With ωB97M-V//ωB97X-D3(BJ), we obtain for the gas-phase dissociative ionization e⁻ + MoHCl → MoCl⁺ + H + 2 e⁻ (remark: not checked against measurements) a thermochemical threshold at 0 K of 10.47 eV. With ωB97M-V//ωB97X-D3(BJ), we obtain for the gas-phase dissociative ionization e⁻ + InCl2(Me-amd) → InCl2⁺ + Me-amd + 2 e⁻ (Me-amd: N,N'-dimethylacetamidinato) (remark: not checked against measurements) a thermochemical threshold at 0 K of 11.62 eV. With B2GP-PLYP-D3(BJ)//ωB97X-D3(BJ), we obtain for the gas-phase dissociative electron attachment e⁻ + ZnEt(OH) → Zn(OH) + C2H5⁻ (remark: not checked against measurements) a thermochemical threshold at 0 K of 3.26 eV. With ωB97M-V//ωB97X-D3(BJ), we obtain for the gas-phase dissociative ionization e⁻ + SnCl4(NHMe2) → SnCl3(NHMe2) + Cl⁺ + 2 e⁻ (remark: not checked against measurements) a thermochemical threshold at 0 K of 16.37 eV. Calculations on the gas-phase dissociative electron attachment e⁻ + CdMe → Cd + CH3⁻ with PBE0-D3(BJ)//ωB97X-D3(BJ) (remark: not checked against measurements) yield a thermochemical threshold at 0 K of 0.54 eV. Calculations on dissociative electron attachment to gas-phase GaH₂Br yielding Br⁻ and GaH₂ with CCSD(T)//ωB97X-D3(BJ) (remark: not checked against measurements) yield a thermochemical threshold at 0 K of 0.70 eV. Calculations on the gas-phase dissociative ionization e⁻ + Ir(EtCp)(C2H4) → Ir(EtCp) + C2H4⁺ + 2 e⁻ with PBE0-D3(BJ)//ωB97X-D3(BJ) (remark: not checked against measurements) yield a thermochemical threshold at 0 K of 13.30 eV. Calculations on dissociative ionization of gas-phase B₂Br₄ by electron impact to give BBr₂BBr⁺ + Br + 2e⁻ (parent molecule: diboron tetrabromide) with PBE0-D3(BJ)//ωB97X-D3(BJ) (remark: not checked against measurements) yield a thermochemical threshold at 0 K of 11.40 eV. Calculations on the gas-phase EI fragmentation pathway AlH(SiH₃) + e⁻ → [AlH]⁺ + SiH₃ + 2e⁻ with r2SCAN-D4//ωB97X-D3(BJ) (remark: not checked against measurements) yield a thermochemical threshold at 0 K of 9.74 eV. Calculations on electron-impact ion-pair formation from gas-phase SnH₂Br₂ giving SnHBr₂⁺ and H⁻ with ωB97M-V//ωB97X-D3(BJ) (remark: not checked against measurements) yield a thermochemical threshold at 0 K of 10.18 eV. With r2SCAN-D4//ωB97X-D3(BJ), we obtain for the gas-phase dissociative electron attachment e⁻ + MoCl4(NMe2) → MoCl3(NMe2)⁻ + Cl (remark: not checked against measurements) a thermochemical threshold at 0 K of 0.64 eV. With PBE0-D3(BJ)//ωB97X-D3(BJ), we obtain for the gas-phase dissociative ionization e⁻ + SnH(OMe)2 → Sn(OMe)2⁺ (rearranged) + H + 2 e⁻ (remark: not checked against measurements) a thermochemical threshold at 0 K of 9.17 eV. With ωB97M-V//ωB97X-D3(BJ), we obtain for the gas-phase dissociative ionization e⁻ + GeCl2(NMe2)2 → GeCl(NMe2)2⁺ + Cl + 2 e⁻ (remark: not checked against measurements) a thermochemical threshold at 0 K of 10.52 eV. With r2SCAN-D4//ωB97X-D3(BJ), we obtain for the gas-phase ion-pair formation e⁻ + dmp → CH2NMe2⁻ + C2H4⁺ + e⁻ (parent molecule: 3-dimethylaminopropyl radical) (remark: not checked against measurements) a thermochemical threshold at 0 K of 11.26 eV. Calculations on the gas-phase dissociative electron attachment e⁻ + SiF(OH)3 → Si(OH)3⁻ + F with PBE0-D3(BJ)//ωB97X-D3(BJ) (remark: not checked against measurements) yield a thermochemical threshold at 0 K of 5.57 eV. Calculations on the gas-phase dissociative ionization e⁻ + TaF5(py) → TaF4(py) + F⁺ + 2 e⁻ (py: pyridine) with PBE0-D3(BJ)//ωB97X-D3(BJ) (remark: not checked against measurements) yield a thermochemical threshold at 0 K of 23.58 eV. Calculations on dissociative ionization of gas-phase PO₂Cl by electron impact to give PO₂⁺ + Cl + 2e⁻ with ωB97M-V//ωB97X-D3(BJ) (remark: not checked against measurements) yield a thermochemical threshold at 0 K of 14.30 eV. With B2GP-PLYP-D3(BJ)//ωB97X-D3(BJ), we obtain for the EI fragmentation SnF₃(OH) + e⁻ → [OH]⁺ + SnF₃ + 2e⁻ (gas phase) (remark: not checked against measurements) a thermochemical threshold at 0 K of 16.55 eV. Calculations on dissociative electron attachment to gas-phase C₂F₃ yielding F⁻ and CF₂C (parent molecule: trifluorovinyl radical) with CCSD(T)//ωB97X-D3(BJ) (remark: not checked against measurements) yield a thermochemical threshold at 0 K of 1.03 eV. Calculations on the gas-phase dissociative electron attachment e⁻ + Mo(O2CH)3 → Mo(O2CH)2 + O2CH⁻ with ωB97M-V//ωB97X-D3(BJ) (remark: not checked against measurements) yield a thermochemical threshold at 0 K of 0.73 eV. With r2SCAN-D4//ωB97X-D3(BJ), we obtain for the gas-phase ion-pair formation e⁻ + SnCl4(thf) → SnCl3(thf)⁺ + Cl⁻ + e⁻ (thf: tetrahydrofuran) (remark: not checked against measurements) a thermochemical threshold at 0 K of 6.64 eV. With PBE0-D3(BJ)//ωB97X-D3(BJ), we obtain for the gas-phase DEA channel GaH₂(AsH₃) + e⁻ → GaH₂⁻ + AsH₃ (remark: not checked against measurements) a thermochemical threshold at 0 K of -0.70 eV. With ωB97M-V//ωB97X-D3(BJ), we obtain for the gas-phase dissociative ionization e⁻ + Mo(CO)5(CNMe) → Mo(CO)5⁺ + CNMe + 2 e⁻ (CNMe: methyl isocyanide) (remark: not checked against measurements; far from the other functionals) a thermochemical threshold at 0 K of 9.62 eV. With ωB97M-V//ωB97X-D3(BJ), we obtain for dissociative electron attachment to gas-phase CHFCl₂ yielding CFCl₂⁻ + H (remark: not checked against measurements) a thermochemical threshold at 0 K of 2.06 eV. Calculations on dissociative ionization of gas-phase SiFClBr₂ by electron impact to give SiFBr₂⁺ + Cl + 2e⁻ with PBE0-D3(BJ)//ωB97X-D3(BJ) (remark: not checked against measurements) yield a thermochemical threshold at 0 K of 12.57 eV. Calculations on dissociative electron attachment to gas-phase HfHF yielding F⁻ and HfH with ωB97M-V//ωB97X-D3(BJ) (remark: not checked against measurements; spin-contaminated) yield a thermochemical threshold at 0 K of 3.42 eV. With ωB97M-V//ωB97X-D3(BJ), we obtain for the gas-phase dissociative ionization e⁻ + SiMe3(SMe) → SiMe3⁺ + SMe + 2 e⁻ (remark: not checked against measurements) a thermochemical threshold at 0 K of 9.97 eV. Calculations on the gas-phase dissociative electron attachment e⁻ + GaMe(CF3) → Ga(CF3)⁻ + CH3 with PBE0-D3(BJ)//ωB97X-D3(BJ) (remark: not checked against measurements) yield a thermochemical threshold at 0 K of 0.71 eV. With B2GP-PLYP-D3(BJ)//ωB97X-D3(BJ), we obtain for the gas-phase dissociative electron attachment e⁻ + RuH(PF3) → RuH + PF3⁻ (remark: not checked against measurements) a thermochemical threshold at 0 K of 2.58 eV. With PBE0-D3(BJ)//ωB97X-D3(BJ), we obtain for dissociative electron attachment to gas-phase GaF yielding F⁻ and Ga (remark: not checked against measurements) a thermochemical threshold at 0 K of 2.61 eV. Calculations on the gas-phase ion-pair formation e⁻ + WCl5 → WCl4⁺ + Cl⁻ + e⁻ with ωB97M-V//ωB97X-D3(BJ) (remark: not checked against measurements) yield a thermochemical threshold at 0 K of 7.31 eV. With CCSD(T)//ωB97X-D3(BJ), we obtain for the gas-phase ion-pair formation e⁻ + NMe2Pr → (CH3)2NCH2CH2⁺ (rearranged) + CH3⁻ + e⁻ (parent molecule: N,N-dimethylpropylamine) (remark: not checked against measurements) a thermochemical threshold at 0 K of 8.39 eV.